According to MACE-MPA-0 (machine-learned potential), Cu6AgPt (space group P4/mmm) (remark: without LO-TO splitting) has a highest Γ-point phonon frequency of 212 cm^-1.
At the PBEsol level, GaBP2 (space group P3m1) (+1% strain applied along the [1-100] axis) (remark: without LO-TO splitting) shows a highest Γ-point phonon frequency of 706 cm^-1.
At the PBEsol level, δ-AuSn (space group P63/mmc) (+2% uniaxial strain along [1-100]) (remark: doubtful: the k-mesh, or the interpolation on it, may be too coarse; without LO-TO splitting) shows a highest Γ-point phonon frequency of 164 cm^-1.
At the PET-OMAD-S (machine-learned potential) level, Al3Pt2 (space group P-3m1) (remark: without LO-TO splitting) shows a highest Γ-point phonon frequency of 345 cm^-1.
According to r2SCAN, In3Sc4N7 (space group Immm) (remark: without LO-TO splitting) has a highest Γ-point phonon frequency of 640 cm^-1.
At the PET-MAD-S 1.6 (machine-learned potential) level, SnCaTeO6 (space group P312) (remark: without LO-TO splitting) shows a highest Γ-point phonon frequency of 684 cm^-1.
According to PET-MAD-S 1.6 (machine-learned potential), InGa2AsBi2 (space group I-4m2) (remark: without LO-TO splitting) has a highest Γ-point phonon frequency of 221 cm^-1.
At the HSE06 level, KNaS (space group Pnma) (on the lattice of KCuS) (remark: without LO-TO splitting) shows a highest Γ-point phonon frequency of 400 cm^-1.